Calculated properties

1. WMoTe4, sheet, strained +1.6% along both in-plane axes: RPBE (remark: doubtful: the k-points may have missed a band edge, or a crossing of bands) electron affinity (EA) 3.90 eV
2. tetragonal molybdenum monoboride: WC DOS near E_F (about ±0.2 eV) 0.337 states/eV per atom
3. LiMnF3 (space group #148), -1.5% (11-20) biaxial strain: PBEsol calculated bandgap energy 2.65 eV
4. rock-salt titanium nitride (space group #225), under uniaxial strain of +0.5% in the [110] direction: GFN1-xTB (tight binding) (remark: without LO-TO splitting) ω_max(Γ) 293 1/cm